Ni2GeSi (Pmc21) by r²SCAN → Drude plasma frequency in the a direction 5.5 eV, b-axis plasma energy 4.8 eV, c-axis plasma frequency 5.5 eV
Zr6CuBi2 (P-62m, #189) by PBEsol with spin–orbit coupling → Drude plasma energy 2.7 eV, square root of the mean-square Fermi velocity 0.26 ×10⁶ m/s, DOS at EF summed over both spin channels 0.88 per eV per atom, EPC constant λ 0.37, transport electron-phonon coupling constant 0.42, λtr-weighted median phonon energy 15 meV
Tb2Pd2In (P4/mbm, #127) by r²SCAN → Drude plasma frequency in the a direction 3.4 eV, c-axis plasma frequency 4.4 eV
Ti3TaAl2C2 (P3m1, #156) by PBEsol with spin–orbit coupling → Drude plasma frequency in the a direction 3.6 eV, c-axis plasma frequency 2.1 eV